First-principles data

Compound & Symmetry & Case & Method & Remark & Result \\
\hline
Y6ZnGeN8 & P-42m & neutral Ge interstitial, 32-atom cell & DFT (PBEsol) & - & computed largest Eg near the Fermi energy 0.960 eV; computed HOMO-LUMO gap 0.337 eV \\
ZrCu2S3 & Cm & - & PET-MAD-S 1.6 (machine-learned potential) & - & V/N 17.7 Å³/atom \\
Ag6SrF8 & R-3 & - & GW (G0W0@HSE06) & - & computed largest Eg near the Fermi energy 3.433 eV; computed HOMO-LUMO gap 3.433 eV \\
Ni4PdTi & F-43m & point defect Pd_Ti[0], 24-atom cell, from the pure elements & DFT (PBEsol) & - & formation energy 2.42 eV \\
Pt4BaSi4 & I4/m & (001) surface, 6.9 Å film & r2SCAN+SOC & - & workfunction 4.11 eV \\
K2ZnF4 & I4/mmm & (100) surface, 10.2 Å film & DFT (PBEsol) & - & surface formation energy 0.36 J/m^2 \\
trilithium tantalate & P2/c & point defect V_Li[0] (site 1 of 6), 48-atom cell, from the pure elements & r2SCAN meta-GGA & - & formation energy 5.24 eV \\
TaMo2WSe8 & Pmm2 & - & r2SCAN+D3(BJ) & - & formation energy -0.75 eV/atom \\
Zn2AgSc & Fm-3m & point defect Lu_Sc, 1 in 8 & MACE-MPA-0 (machine-learned potential) & - & energy of substitution 0.08 eV \\
BiHgAs & R3m & (11-20) surface, 6.0 Å film & HSE06 hybrid DFT & doubtful: this k-mesh is coarse for a metal & EA 4.16 eV \\
CdGePAs & Cc & - & SevenNet-0 (machine-learned potential) & - & bulk modulus B0 56 GPa \\
CsCl-type ZnSc & - & - & r2SCAN meta-GGA & - & density of states within about 0.2 eV of the Fermi energy 0.793 states/eV per atom; Fermi velocity averaged over the Fermi surface 4.145 10⁵ m/s \\
Nb2C & P-3m1 & Sr substituting for Nb, 1 in 18 & DFT-LDA & - & density of states within about 0.4 eV of the Fermi energy 0.602 states/eV per atom \\
PtAu3B4 & C222 & - & r2SCAN meta-GGA & doubtful: the cell and its end members may not have kept one structure & mixing enthalpy with respect to I4/mmm PtB and I4/mmm AuB 26.84 meV per atom \\
Au6Pd2Cr & C2/m & (010) surface, 6.0 Å film & DFT (PBEsol) & not the ground state & magnetization M 0.48 Bohr magnetons per atom \\
Ga4AgIr3La2 & P-4m2 & - & DFT (PBEsol) & - & density of states within about 0.4 eV of the Fermi energy 0.692 states/eV per atom \\
LiNbO2 & P63/mmc & B substituting for O, 1 in 16 & HSE06 hybrid DFT & doubtful & M_tot per cell 0.405 μB; largest local spin magnetic moment μ_spin 0.092 μB \\
PdMgSrSi2 & I-4m2 & point defect Co_Pd, 1 in 5 & r2SCAN+rVV10 & - & density of states within about 0.4 eV of the Fermi energy 0.355 states/eV per atom; electron spin polarization in an energy window around EF -12.54 %; M_tot per cell 1.592 μB; largest local spin magnetic moment μ_spin 1.601 μB \\
AuKRbAs & Ama2 & (110) surface, 9.7 Å film & HSE06 hybrid DFT & - & EA 1.29 eV \\
Rh4Ru & I4/m & - & SevenNet-0 (machine-learned potential) & without LO-TO splitting & top zone-centre optical mode 186 1/cm \\
TiNi6Si4 & P-6m2 & - & vdW-DF-C09 & - & density of states within about 0.4 eV of the Fermi energy 0.534 states/eV per atom \\
PdCo5 & P4/mmm & - & DFT (PBEsol) & without LO-TO splitting & top zone-centre optical mode 264 1/cm \\
Zr2Ti3C2N3 & C2/m & point defect Hf_Zr, 25% Hf & r2SCAN meta-GGA & - & density of states within about 0.4 eV of the Fermi energy 0.311 states/eV per atom \\
CaBa2S3 & Immm & - & r2SCAN meta-GGA & - & formation energy -2.38 eV/atom \\
AgBaSi & P6_3/mmc & (11-20) surface, 4.4 Å film & HISS & - & workfunction 2.90 eV \\
Pt2SSe3 & - & sheet & HSE06 hybrid DFT & doubtful & EA 4.43 eV \\
InZnPt2Sr & I-4m2 & point defect Cd_Zn, 1 in 5 & r2SCAN meta-GGA & - & density of states within about 0.4 eV of the Fermi energy 0.413 states/eV per atom \\
Mg3V2O8 & Cmce & Ga substituting for Mg (site 2 of 2), 1 in 6 & v2-sregTM & - & M_tot per cell 1.005 μB; largest local spin magnetic moment μ_spin 0.407 μB \\
MoW2N3 & P-6m2 & point defect W_Mo[0], 24-atom cell, from the pure elements & r2SCAN meta-GGA & doubtful: it includes the strain energy of another functional's geometry & formation energy 0.55 eV \\
FeSeS & P2_1/c & point defect P_S, 1 in 8 & PBEsol+DMFT & - & largest long-lived d-shell local moment in the paramagnetic state 0.351 μB; largest equal-time local magnetic moment of any d shell 1.608 μB \\
Hf3TiMo2C4N2 & C2 & - & MACE-MPA-0 (machine-learned potential) & - & V/N 11.3 Å³/atom \\
TiHf3S4Se4 & Cm & sheet, 2 layers & r2SCAN+D3(BJ) & - & hole eff. mass (directional harmonic avg.) 0.199 mₑ \\